ωB97X-D3(BJ) predicts that gaseous Ru(CO)4(NH3)⁻ (doublet, in loosely held pieces, anion of: amminetetracarbonylruthenium) has a Hirshfeld charge on the Ru atom of 0.06 e and a Hirshfeld spin population on the Ru atom of 0.33.

ωB97X-D3(BJ) predicts that gaseous Ru(PhEt)⁺ (doublet, cation of: (ethylbenzene)ruthenium) has a Hirshfeld charge on the Ru atom of 0.54 e, a Hirshfeld charge on the ethylbenzene ligand of 0.46 e, a Hirshfeld spin population on the Ru atom of 0.92 and a Hirshfeld spin population on the ethylbenzene ligand of 0.08.

ωB97X-D3(BJ) predicts that gaseous RuEt (name: ethylruthenium) (remark: a species has a lower, rearranged form) has a Hirshfeld charge on the Ru atom of 0.22 e, a Hirshfeld charge on the ethyl ligand of -0.22 e, a Hirshfeld spin population on the Ru atom of 2.92 and a Hirshfeld spin population on the ethyl ligand of 0.09.

ωB97X-D3(BJ) gives gaseous RuHF2⁻ (triplet, anion of: difluorohydridoruthenium) a Hirshfeld charge on the Ru atom of 0.02 e, a Hirshfeld charge on the H atom of -0.15 e, a Hirshfeld charge on each F atom of -0.43 e, a Hirshfeld spin population on the Ru atom of 1.79, a Hirshfeld spin population on the H atom of -0.01 and a Hirshfeld spin population on each F atom of 0.11.

ωB97X-D3(BJ) predicts that gaseous Ru(CO)3(PF3) (name: tricarbonyl(trifluorophosphine)ruthenium) has a Hirshfeld charge on the Ru atom of 0.12 e, a least positive Hirshfeld charge on one carbonyl ligand of -0.08 e, a most positive Hirshfeld charge on one carbonyl ligand of -0.01 e and a Hirshfeld charge on the trifluorophosphine ligand of -0.03 e.

ωB97X-D3(BJ) predicts that gaseous Ru(NH2)⁺ (quintet, cation of: amidoruthenium) has a Hirshfeld charge on the Ru atom of 0.90 e, a Hirshfeld charge on the amido ligand of 0.10 e, a Hirshfeld spin population on the Ru atom of 3.40 and a Hirshfeld spin population on the amido ligand of 0.60.

ωB97X-D3(BJ) gives gaseous Ru(CO)3 (name: tricarbonylruthenium) a Hirshfeld charge on the Ru atom of 0.23 e, a least positive Hirshfeld charge on one carbonyl ligand of -0.08 e and a most positive Hirshfeld charge on one carbonyl ligand of -0.07 e.

ωB97X-D3(BJ) gives gaseous RuI(CO)2⁻ (singlet, anion of: dicarbonyliodoruthenium) a Hirshfeld charge on the Ru atom of 0.00 e, a Hirshfeld charge on the I atom of -0.45 e and a Hirshfeld charge on each carbonyl ligand of -0.28 e.